Simulation summary

- trigonal SnSc4Te7 (P-3m1, trigonal): OFR2 (remark: doubtful: it includes the strain energy of another functional's geometry) ΔEf -1.10 eV per atom
- cubic HfCu3S4 (P-43m, cubic): r²SCAN ΔEf -0.72 eV per atom
- rhombohedral Mg3ZnSeTe3 (R3m, rhombohedral): r²SCAN ΔEf -1.01 eV per atom
- orthorhombic Ba3GeS3O2 (Cmm2, orthorhombic): r²SCAN+D3(BJ) (remark: doubtful: it includes the strain energy of another functional's geometry) ΔEf -2.20 eV per atom
- L12-ordered Pt3Cu: HSE06 (remark: doubtful: it includes the strain energy of another functional's geometry) ΔEf -0.17 eV per atom
- orthorhombic CdHg4Se3Te2 (Imm2, orthorhombic): PBEsol ΔEf -0.23 eV per atom
- cubic Sr3ZnN (Pm-3m, cubic): SCAN (remark: doubtful: it includes the strain energy of another functional's geometry) ΔEf -0.40 eV per atom
- tetragonal AgCuHgSnTe4 (I-4, tetragonal): LDA ΔEf -0.10 eV per atom
- monoclinic Ca3Zn2P4 (C2/m, monoclinic): LDA (remark: doubtful: it includes the strain energy of another functional's geometry) ΔEf -0.92 eV per atom
- tetragonal BaBe2P2 (I4/mmm, tetragonal): HSE06 (remark: doubtful: it includes the strain energy of another functional's geometry) ΔEf -0.83 eV per atom
- trigonal TlSbTeO6 (P312, trigonal): HSE06 ΔEf -1.11 eV per atom
- orthorhombic TaMo3Ni2 (Fmm2, orthorhombic): r²SCAN ΔEf 0.00 eV per atom
- rhombohedral YNiNS (R-3m, rhombohedral): LDA (remark: doubtful: it includes the strain energy of another functional's geometry) ΔEf -1.06 eV per atom
- cubic Ti2WNi (Fm-3m, cubic): TM ΔEf -0.14 eV per atom
- Cd3HgSTe3 (Pm): r²SCAN-L ΔEf -0.45 eV per atom
- orthorhombic TaRh5 (Cmmm, orthorhombic): r²SCAN ΔEf -0.42 eV per atom
- tetragonal Rb2Mg2AsSb (P4mm, tetragonal): r²SCAN ΔEf -0.77 eV per atom
- Sc3Sb2S (Immm): optB88-vdW (remark: doubtful: it includes the strain energy of another functional's geometry) ΔEf -1.31 eV per atom
- trigonal lithium hexafluorohafnate (Li2HfF6) (P-31m, trigonal): PBEsol ΔEf -3.49 eV per atom
- Au5AgGa (P4/mmm): r²SCAN ΔEf -0.09 eV per atom
- orthorhombic ordered Ba0.5Sr0.5Cu2 (Immm, orthorhombic): HSE06 ΔEf -0.04 eV per atom
- Li5VO5 (C2/m): vdW-DF-cx ΔEf -2.27 eV per atom
- tetragonal TiSi5Mo2Ru4 (I4/mmm, tetragonal): r²SCAN+SOC ΔEf -0.55 eV per atom
- hexagonal Si2CGe (P6_3mc, hexagonal): PBEsol ΔEf 0.34 eV per atom